Simulation summary

- rutile (titanium(IV) oxide), point defect Rh_{Ti}, charge -1, atom: O with 2 Ti at 1.92 Å and 1 Rh at 2.00 Å, 2.0 Å from the defect: PBEsol ΔSCF on r²SCAN geometries (remark: such values missed their lab check) EB(O 1s) − EB(O 1s, perfect crystal) 0.29 eV
- cation-codoped polar orthorhombic ZrO2 containing Mg (3.12% of cation sites) and Ta (6.25% of cation sites), stress-free, one Zr29Ta2MgO64 SQS, homogeneous ferroelectric reversal along the tetragonal-mediated path: HSE06 on r²SCAN+rVV10 geometries theoretical bandgap energy (at the transition state) 5.49 eV
- amorphous Ga-Zn oxide (Ga:Zn = 5:1), O atom (bonded to 3 Ga; 3.81 Å from the defect) at an O vacancy holding one H (charge -1; as H on metal; the missing O was bonded to 2 Ga and 2 Zn; nearest metals Zn at 1.6 Å, Ga at 1.8 Å, Ga at 2.1 Å, Zn at 2.2 Å and Ga at 3.2 Å): r2SCAN (remark: such values missed their lab check; a learned potential made the glass; metals trap two of the electrons) oxygen-17 quadrupolar coupling C_Q 5.64 MHz, η (EFG) 0.50
- tetragonal MoSi2(110) ∥ TiN(001) coincidence interface with Sb on an Si site, on the most strongly compressed Si site, 1.06 nm²/solute, 6:12 matched surface cells, rotated 1.7°, TiN strained by 2.7%/-3.8%: r2SCAN (remark: not checked against measurements; an idealized interface, with no sites tried inside the TiN) segregation energy relative to a substitutional site in bulk MoSi2 (negative = favorable segregation) 0.05 eV
- V_O–N complex near the a-La2O3/a-SiO2 interface, 1.8 Å into the a-La2O3 from interface 1: HSE06 (remark: one site in one model; the defect moves or rebonds away from this site; a lower structure may be missing; includes a wider rearrangement of the stack; not checked against measurements) energy change on passivation, atoms exchanged with N2 molecules, Fermi level at midgap of amorphous La2O3 (negative if exothermic) 2.35 eV, passivation energy relative to NH3 less 3/2 H2, EF at midgap of amorphous La2O3 (negative if exothermic) 3.46 eV
- bixbyite In2O3 in Ia-3, Se on O's site, net spin 0 μB at charge +2 and 1 μB at charge +1: HISS (remark: one charge is never the lowest (negative U); such values missed their lab check) relaxation energy in charge state +2, from the equilibrium geometry of charge state +1 2.15 eV, electron–phonon coupling strength (Huang–Rhys factor) in charge state +2, from the geometry of charge state +1 55, effective phonon energy ħΩ in charge state +2, along the +2/+1 configuration coordinate 37 meV, effective phonon energy ħΩ in charge state +1, along the +2/+1 configuration coordinate 23 meV
- monoclinic ZrO2 in P21/c, Nb on Zr's site next to a vacancy of O, charge +2, spin 1/2, on the O site with 3 Zr at a mean 2.09 Å, about C1 symmetry, nucleus: Nb with 6 O at 1.93 to 2.24 Å, part of the defect and with the most spin: HSE06 net spin within the atom's Voronoi cell 0.695 electrons, s-orbital spin population in the atom's PAW sphere 0.011 electrons, PAW-sphere p spin population of the atom 0.010 electrons, d-projected spin magnetization within the atom's PAW sphere 0.587 electrons
- polar orthorhombic (Pca21) Hf0.5Zr0.5O2 with Al on 3.12% of the cation sites and H on 1.56% of the anion sites, stress-free, one quasi-random Zr16Hf15AlO63H cell, single domain, axis 1 the long one and 3 along the polarization as counted from fluorite: r²SCAN+rVV10 (remark: not checked against measurements) piezo coefficient d33 -2.8 pm/V, piezo coefficient d31 -2.6 pm/V, piezo coefficient d32 -2.3 pm/V, piezo coefficient d15 -2.8 pm/V, piezo coefficient d24 7.5 pm/V, d33,f piezo coefficient of a clamped thin film (c-axis direction) -4.34 pm/V
- low quartz (silicon(IV) oxide), Ge_{Si}-Hf_{Si} pair, charge -1, spin 1/2, about C1 symmetry, nucleus: Si with 4 O at 1.59 to 1.64 Å, 3.08 Å from the atom with the most spin: DD-PBE0 on HSE06 geometries (remark: a lower, rearranged state exists; the isotropic part lacks core polarization) Si-29 contact hyperfine constant -15.6 MHz, axial spin-dipolar term b of the ²⁹Si A-tensor (A∥ = a_iso + 2b) -2.13 MHz
- Ir(100) with adsorbed cyclo-CH(O)CHCH2CH2CHCH: rev-vdW-DF2 q_Bader(ads) -0.51 e, adsorption-induced work function shift Δφ for a surface area of 1.19 nm² per adsorbate -0.96 eV, largest harmonic frequency of the adsorbed species 3043 1/cm
- Bi4 cluster adsorbed on clean ZrN(100), lowest-energy isomer identified, without surface reaction: r²SCAN+rVV10 (remark: this method missed its lab check; the program warned about an electronic state) dissociation energy for loss of one atom as an isolated adatom 0.21 eV
- the gas-phase dissociation W(NMe2)⁺ → W + NMe2⁺ (rearranged): ωB97M-V//ωB97X-D3(BJ) (remark: not checked against measurements; includes a large, rough spin-orbit shift; a ground state's spin is unsure) dissociation energy D_0 2.80 eV
- reaction Ru(Me-amd)2(CO)2* + O* → Ru(Me-amd)2(CO)* + CO2* on Ru(0001), Me-amd: N,N'-dimethylacetamidinate: optB88-vdW//rev-vdW-DF2 (remark: this method puts whole depositions too far uphill) ΔE_rxn (species adsorbed separately) 1.18 eV
- adsorbate-free W(110), surface W atom (bonded to H and 10 W; level with the adsorbate-free surface's top heavy atom; one of 2 alike) beside the adsorbed product of the step C5H5* → C5H4* + H* (earlier: Cp is adsorbed alone), adsorbate coverage of 0.88 per nm²: r²SCAN on r²SCAN+rVV10 geometries (remark: the product may have lower forms) ground-state QTAIM charge of W 0.12 e, QTAIM charge of W in the presence of the core hole, including the hole's charge -0.47 e, max–min spread in initial-state W 4f7/2 chemical shifts among like atoms 0.10 eV
- the reaction PH3* → PH2* + H* on Si-terminated Mo5Si3(110): r²SCAN+rVV10//rev-vdW-DF2 (remark: not checked against measurements) ΔE_rxn (species adsorbed separately) -0.99 eV
- zirconium disilicide in Cmcm, dissolved Rh, chemical potentials bounded by the elemental phases or spontaneous vacancy formation, competing compounds not considered: PBEsol on r²SCAN geometries (remark: not checked against measurements) Q_int (equilibrium, Zr-rich, from the most stable site) 3.26 eV, Q_int (equilibrium, Si-rich, from the most stable site) 3.01 eV
- gas-phase dissociative electron attachment e⁻ + Te(NHMe)(NEtMe) → Te(NEtMe)⁻ + NHMe: CCSD(T)//ωB97X-D3(BJ) (remark: not checked against measurements) thermochemical threshold at 0 K 0.35 eV
- dimerized Si(100) (2×1) fully covered by OH/H pairs, one per dimer, with the OH groups in line along one side of the row, F atom (in a molecule with no bond to the surface; bonded to Cl) of intact adsorbed ClF3, adsorbate coverage of 0.85 per nm²: r²SCAN on r²SCAN+rVV10 geometries (remark: the surface is metastable, as it has a lower form; at best metastable, as a reacted form is lower) ground-state QTAIM charge of F -0.40 e
- bulk GaSb (F-43m) in which Se substitutes for 6.25% of the Sb (N_Se = 1.1×10²¹ cm⁻³), ordered doping with neutral centers, lattice parameters constrained to undoped r2SCAN+rVV10 values, excluding spin-orbit coupling: r2SCAN (remark: the same calculation in HSE06 missed its lab check) theoretical Eg(doped) − Eg(undoped), taken between host-like band edges -0.231 eV
- the gas-phase ligand exchange Ta(CH3)2Br3 + Al(CH3)3 → Ta(CH3)3Br2 + Al(CH3)2Br: CCSD(T)//ωB97X-D3(BJ) (remark: not checked against measurements) ΔH_rxn at 298 K -18.8 kJ mol⁻¹
- dissociation of adsorbed Al(CH3)2Cl into adsorbed Al(CH3)2 and Cl on Al/Ir-terminated IrAl(110) with 9.8 preadsorbed F atoms per nm², slab area 1.02 × 10⁻¹⁴ cm² per cell: harmonic transition-state theory on RPBE//rev-vdW-DF2 (remark: the surface itself rearranges; the layer rearranges into a higher form than its reference, and a lower one may exist; an adsorbed state may be short-lived; it may split as it lands; the layer has a lower arrangement that the search missed; the saddle has no imaginary mode on a rigid slab; the search may have missed a lower arrangement of the layer; may include a further rebuilding of the surface; may be too fast, as any rise to the separated fragments isn't counted) log10(kf/s⁻¹) at 200 °C 11.5, log10(kf/s⁻¹) at 300 °C 11.6, log10(kf/s⁻¹) at 400 °C 11.7
- Si–Si bond oxidation by H2O2 in water (Si(OH)3-Si(GeH3)3 cluster model of SiGe), explicit solvation by 3 extra waters, 1 molar etchant, oxidation in more than one elementary step: PBE0-D3(BJ)/SMD//B3LYP-D4 (remark: this method missed its lab check; the change with temperature is unreliable) common logarithm of the transition-state theory (TST) rate per bond per second in 1 molar etchant at 80 °C -1.2
- dimerized Si0.5Ge0.5(100)-(2×1) with all dimer atoms singly capped by chlorine, etch step H(g) → H (on the site's neighbour Si), with the surface's Si-Si parted (the first reaction of H• near the Ge-Si back bond of (*Ge)(*Si)(*SiCl)GeCl), near the site: one Si that starts bonded to Si at 2.35, Si at 2.37, Si at 2.38 and Ge at 2.41 Å, 1.22 nm² cell: HSE06-D3(BJ)//r²SCAN+rVV10 with a ωB97M-V cluster correction (remark: r2SCAN+rVV10 missed its lab check on barriers; another bond may react more easily; one random arrangement of the alloy; semilocal DFT tends to lower or remove radicals' barriers; the saddle may be that of another motion) activation energy Ea with respect to the adsorbed reactant state 0.09 eV, TS energy relative to isolated reactants 0.07 eV, back-reaction barrier 1.05 eV, overall energy barrier (largest rise from any state to a later one) 0.09 eV
- amorphous mixed oxide of indium, gallium and zinc in the atomic proportions 1:1:2, O atom (neighbours Ga at 1.90 Å (which has 4 O), Zn at 2.20 Å (4 O), In at 2.24 Å (6 O), In at 2.25 Å (5 O)), defect-free, melt-quenched sample 7, broadened by 1 eV, energy scale aligned to the experimental peak of ZnO: r²SCAN with a full core hole (remark: such values missed their lab check; a learned potential made the glass) oxygen K-edge XAS onset (0.25 Mb cross-section threshold) 532.10 eV, centroid energy of the O K-edge absorption spectrum between 528 and 548 eV 538.23 eV, X-ray absorption peak energy Ep (O K edge, 1st of 2 peaks) 533.4 eV, energy position of oxygen K-edge XANES peak 2 of 2 542.1 eV